Calculated properties

Task: estimate the r2SCAN+rVV10 with HSE06 band edges result for the cubic Li₃NbO₄(100)/tetragonal BaTiO₃(100) heterointerface.
Answer: valence-band offset (film minus the substrate) -0.244 eV and conduction-band offset (film minus the substrate) 1.96 eV

Q: What does r2SCAN+rVV10 give for P-6m2 MoP(10-11) on P6/mmm BaAg5(10-10)?
A: The separation work is 1.94 J/m², the shortest interatomic distance across the interface is 2.77 Å and the Φ(film) − Φ(substrate) is 1.87 eV.

Q: What does r2SCAN+rVV10 with HSE06 band edges give for P21/m HfSe3(101) on P-3m1 La2O3(01-11)?
A: The valence-band offset (film minus the substrate) is 2.05 eV and the conduction-band offset (film minus the substrate) is -2.40 eV.

Task: estimate the r2SCAN+rVV10 result for BL CrCu₂Se₄.
Answer: normal interface stiffness (Knn) 63.3 GPa/nm, shear-mode force constant per unit area 24.3 GPa/nm and interlayer gap between outermost atomic planes 2.50 Å

Q: What does r2SCAN+rVV10 give for a bilayer with PtO₂ on top of MoSe₂?
A: The interface binding energy is 18.0 meV/Å^2, the interlayer spacing is 3.05 Å and the potential step due to the interface dipole is 0.203 eV.

Q: What does r2SCAN+rVV10 give for hexagonal C(0001) grown on monoclinic XeF₃(101̄)?
A: The shortest interatomic distance across the interface is 2.89 Å and the interface dipole potential step ΔV is -0.947 eV.

Q: What does r2SCAN+rVV10 with HSE06 band edges give for Pnma NaMgF3(101) on I-4 Cu2ZnSnS4(001), fit 3?
A: The valence-band offset (film minus the substrate) is -4.61 eV and the conduction-band offset (film minus the substrate) is 3.67 eV.

Q: What does r2SCAN+rVV10 give for Fm-3m Pt(111) on Fm-3m Ag(100), fit 3?
A: The separation work is 3.08 J/m², the shortest interatomic distance across the interface is 2.67 Å and the Φ(film) − Φ(substrate) is 1.45 eV.

Task: estimate the r2SCAN with hybrid band edges result for the a-Al₀.₆Si₀.₄O₁.₀₃N₀.₄₄/4H-SiC insulator-semiconductor interface (remark: a learned potential made the glass; this method failed a lab check: barrier for electrons).
Answer: conduction band discontinuity (insulator minus the semiconductor) 1.17 eV

Q: What does r2SCAN+rVV10 give for tetragonal LaSF(101) grown on monoclinic Li₃TaO₄(010), fit 4?
A: The separation work is 0.663 J/m², the shortest interatomic distance across the interface is 1.92 Å and the interface dipole potential step ΔV is 0.866 eV.

Q: What does r2SCAN+rVV10 give for Fm-3m Au(111) on P21/c Mg3P2O8(011)?
A: The shortest interatomic distance across the interface is 2.29 Å and the interface dipole potential step ΔV is -0.257 eV.

Task: estimate the r2SCAN+rVV10 with HSE06 band edges result for orthorhombic W₂C(101) on rhombohedral InSe(0001) (remark: this method failed a lab check: a barrier's change between two metals on one substrate).
Answer: φBn 0.361 eV and φBp 0.763 eV